DFT results

AmSb3O9 (Cmcm, #63); r2SCAN shifted to the HSE06 gap; threshold energy for direct absorption of 1 per micrometer: 3.02 eV; calculated absorption edge offset above E_g: 0.02 eV; threshold energy for direct absorption of 10 per micrometer: 5.73 eV; linear absorption coefficient (direct transitions, 589 nm): 0.00 per μm; ideal solar conversion efficiency of a 0.5 micron thick PV cell without phonon-assisted absorption: 3.1 %